HSE06 hybrid DFT predicts that Ir3Ru [P63/mmc, hexagonal] has a density of states within about 0.2 eV of the Fermi level of 0.884 states/eV per atom.
r2SCAN meta-GGA predicts that the (11-20) surface of Mg2Ni3In [P63/mmc] (7.6 Å film) has a density of states within about 0.2 eV of the Fermi level of 0.620 states/eV per atom.